compound; symmetry; case; functional; volume [Å³ per atom]
ordered VTe1.75Se0.25; P3m1; -; rVV10; 26
CN; Pnnm; -; optB88-vdW; 6
CrS2; Pa-3; -; r2SCAN meta-GGA; 16
Na2SbO3F; I4mm; -; SevenNet-0 (machine-learned potential); 14
HPbSI; C2/m; -; rVV10; 27
ordered Mg0.2Zn0.8Se; I-4m2; -; r2SCAN meta-GGA; 23
Nb-V-Pd compound NbVPd2; P4/mmm; -; r2SCAN+SOC; 15
Ti4S7Te; R3m; -; HSE06 hybrid DFT; 21
Ag2Sr2PAs; P-6m2; -; HSE12+SOC; 24
Ir-Pt compound IrPt3; P4/mmm; -; MACE-MPA-0 (machine-learned potential); 15
ordered Cs0.6Li0.4Cl; Imm2; -; DFT (PBEsol); 28
calcium oxide CaO2; Cmcm; -; OFR2; 14
TeAt; P-1; -; r2SCAN+D3(BJ); 48
Nb5Mo; Cmmm; -; r2SCAN meta-GGA; 18
ZrSe2I2; C2/m; +2% biaxial strain in the (001) plane; r2SCAN+D3(BJ)-ATM; 34
ZrHfS2Se2; P1; -; PET-OMAD-S+D3(BJ) (machine-learned potential); 21
cesium zinc bismuth fluoride CsZnBiF6; P312; -; HSE06 hybrid DFT; 21
lithium iron fluoride LiFeF4; Cmmm; uniaxial [100] strain of +1.6%; r2SCAN meta-GGA; 11
yttrium iridium hydride YIrH6; R-3m; -; rVV10; 9
La-Al-Sn compound LaAlSn2; P-3m1; -; PET-MAD-S 1.6 (machine-learned potential); 28
TaSiCSn; R3m; -; PET-OMat-S (machine-learned potential); 18
CdHg3Zn4Se8; P3m1; -; DFT (PBEsol); 25
Al2InBN4; P-42m; +2% (001) biaxial strain; optB88-vdW; 11
vacancy-ordered double perovskite Cs2ZrBr6; Fm-3m; -; r2SCAN meta-GGA; 37